Simulation summary

r2SCAN+D3(BJ)-ATM gives BaCaLaNbO6 [I-4] (remark: doubtful: the cell and its end members may not have kept one structure) a mixing energy relative to Ba$_2$LaNbO$_6$ and Ca$_2$LaNbO$_6$ in the I4/m structure of -9.470 meV atom⁻¹.